Task: estimate the WC result for PtIrSi2 (No. 31) (remark: doubtful: it includes the strain energy of another functional's geometry).
Answer: E_form -0.75 eV atom⁻¹

Task: estimate the r2SCAN+D3(BJ) result for Zn6Sb3BrCl2 (No. 157).
Answer: E_form -0.32 eV atom⁻¹

Task: estimate the LAK result for LaKSTe (No. 160).
Answer: E_form -1.95 eV atom⁻¹

Task: estimate the GGA-PBEsol result for NbBiBa2O6 (No. 25).
Answer: E_form -2.46 eV atom⁻¹

Q: What does GGA-PBEsol give for Fe4CoO5 (I4/mmm)?
A: The E_form is -0.84 eV atom⁻¹.

Task: estimate the MACE-MPA-0+D3(BJ) (machine-learned potential) result for InY2N3 (No. 15).
Answer: E_form -1.21 eV atom⁻¹

Q: What does GGA-PBEsol give for Al5NAs4 (No. 160)?
A: The E_form is -0.39 eV atom⁻¹.

Task: estimate the PET-OMat-S (machine-learned potential) result for SnSi2C3 (Cm).
Answer: E_form 0.21 eV atom⁻¹

Q: What does MACE-MPA-0 (machine-learned potential) give for AlGaN2 (No. 156)?
A: The E_form is -1.00 eV atom⁻¹.

Q: What does RPBE give for ScSbGe2Te2 (No. 99) (remark: doubtful: it includes the strain energy of another functional's geometry)?
A: The E_form is -0.24 eV atom⁻¹.

Q: What does GGA-PBEsol give for Zn3Sb2S2Cl8 (No. 12)?
A: The E_form is -0.83 eV atom⁻¹.

Q: What does GGA-PBE give for Zn5PbSe6 (No. 156)?
A: The E_form is -0.62 eV atom⁻¹.

Q: What does GGA-PBE give for CoMnB2 (No. 11)?
A: The E_form is -0.40 eV atom⁻¹.

Task: estimate the GGA-PBEsol result for HfNb3Si4 (Pmmn).
Answer: E_form -0.44 eV atom⁻¹

Task: estimate the SevenNet-l3i5 (machine-learned potential) result for CdHfO3 (cadmium hafnate) (No. 8).
Answer: E_form -2.43 eV atom⁻¹

Q: What does PBE+D3(BJ) give for BiAuS2 (No. 156)?
A: The E_form is -0.01 eV atom⁻¹.

Task: estimate the WC result for VTaTiSi6 (No. 3) (remark: doubtful: it includes the strain energy of another functional's geometry).
Answer: E_form -0.57 eV atom⁻¹

Q: What does GGA-PBE give for TiSnSr2O6 (No. 123) (started as P4/mmm) (remark: doubtful: it includes the strain energy of another functional's geometry)?
A: The E_form is -2.63 eV atom⁻¹.

Task: estimate the r²SCAN result for Pb2ZrHfO6 (P4mm) (remark: doubtful: it includes the strain energy of another functional's geometry).
Answer: E_form -2.80 eV atom⁻¹

Q: What does GGA-PBEsol give for Cs3LiGe4 (Pnma)?
A: The E_form is -0.28 eV atom⁻¹.

Task: estimate the r²SCAN result for Co5Pd3Si8 (No. 8) (remark: doubtful: it includes the strain energy of another functional's geometry).
Answer: E_form -0.44 eV atom⁻¹

Q: What does SevenNet-0 (machine-learned potential) give for InTaS2 (No. 187)?
A: The E_form is -0.89 eV atom⁻¹.

Task: estimate the SevenNet-0 (machine-learned potential) result for AlIn5Sb6 (No. 8).
Answer: E_form -0.12 eV atom⁻¹

Q: What does r²SCAN give for InGa3Al2N6 (Cm)?
A: The E_form is -0.84 eV atom⁻¹.

Q: What does revTPSS give for PtMnGe (No. 131) (remark: doubtful: it includes the strain energy of another functional's geometry)?
A: The E_form is -0.20 eV atom⁻¹.

Q: What does PBE+D3(BJ) give for MoSeTe (P-6m2)?
A: The E_form is -0.45 eV atom⁻¹.

Task: estimate the PBE+D3(BJ) result for Mo2SSe3 (P-6m2).
Answer: E_form -0.75 eV atom⁻¹

Q: What does r2SCAN+rVV10 give for W2SSe3 (No. 31)?
A: The E_form is -0.69 eV atom⁻¹.

Task: estimate the LDA result for ZrNb3N4 (No. 12).
Answer: E_form -1.83 eV atom⁻¹

Q: What does PBE+D3(BJ) give for MgZnBr2I2 (No. 25)?
A: The E_form is -1.19 eV atom⁻¹.

Task: estimate the RPBE result for TaRuBa2O6 (No. 225) (remark: doubtful: it includes the strain energy of another functional's geometry).
Answer: E_form -2.25 eV atom⁻¹

Task: estimate the PET-OMat-S (machine-learned potential) result for VW2Ge3Si3 (I4mm).
Answer: E_form -0.15 eV atom⁻¹